Calculated properties

With RPBE//rev-vdW-DF2, we obtain for the reaction Ru(PhEt)(chd)* → Ru(chd)* + PhEt* on Ru(0001) precovered with 1.3 PhEt per nm² (1.59 nm² cell, PhEt: ethylbenzene, chd: 1,3-cyclohexadiene) (remark: the saddle is mainly another motion than the bond's breaking; the reactant is unbound in this method, so this means little) an activation barrier from the adsorbed reactant of 1.58 eV.
With RPBE//rev-vdW-DF2, we obtain for the reaction Mo((CH3)3CN)2(CH3NCH2)(N(CH3)2)* → Mo((CH3)3CN)2(N(CH3)2)* + CH3NCH2* on Mo(321) an activation barrier from the adsorbed reactant of 0.36 eV.